{"formula": "AuAg3In3Ga", "sg": "Amm2", "xc": "rSCAN", "density of states within about 0.2 eV of the Fermi energy [states/eV per atom]": 0.314}
{"formula": "ZrNb2N3", "sg": "Immm", "xc": "BLYP", "density of states within about 0.2 eV of the Fermi energy [states/eV per atom]": 0.400}
{"formula": "orthorhombic Pd5Pt3", "sg": "#35", "case": "(001) in-plane biaxial strain of +1%", "xc": "PBEsol", "density of states within about 0.2 eV of the Fermi energy [states/eV per atom]": 1.977, "elastic strain energy [meV/atom]": 2.871, "mean in-plane stress σ_∥ (positive = tensile) [GPa]": 3.178}
{"formula": "FeNiO4", "case": "ultrathin sheet", "xc": "PBEsol", "density of states within about 0.2 eV of the Fermi energy [states/eV per atom]": 0.355, "spin polarization near the Fermi level [%]": -100, "maximum local spin moment [μ_B]": 1.697}